4H-SiC (space group P63mc), B on Si's site next to Mg on Si's site, 4H polytype, charge 0, spin 3/2, on the quasi-cubic site of Si and the quasi-cubic site of Si, about C1 symmetry, nucleus: Si with 4 C at 1.88 to 1.90 Å, 1.88 Å from the atom with the most spin
functional: DD-PBE0 on HSE06 geometries
remark: the ground state is unsure; the isotropic part lacks core polarization
isotropic hyperfine interaction with the ²⁹Si nucleus: 10.8 MHz
²⁹Si anisotropic hyperfine parameter b (with A∥ = a + 2b): -0.43 MHz

Al(CH3)Cl* → AlCl* + CH3* on the Al/Cu-terminated η2-CuAl(001) surface, indexed with b < c < a
functional: rev-vdW-DF2
remark: this method puts whole depositions too far uphill
reaction energy with each species adsorbed separately: 0.07 eV